Crystal; System; Functional; Remark; log10 of the relative uptake rate on Mo(110) versus Ta₂O₅ at 250 °C
bare Mo(110) versus amorphous Ta2O5 with 4.7 OH per nm²; "initial uptake of MoCl5 after the inhibitor butylphosphonic acid (100 Pa; a layer with a one-molecule gap in each cell wherever it stays), precursor at 10 Pa"; transition-state theory on optB88-vdW//r²SCAN+rVV10 (no better than guessing on published processes); "r2SCAN+rVV10 missed its lab check on sticking probabilities; first steps on ideal surfaces, not a film's selectivity; one patch of a glass that a learned potential made; the slab has a lower form; this approach missed its lab check on selectivity; uptake on Ta2O5 is rough"; 0.0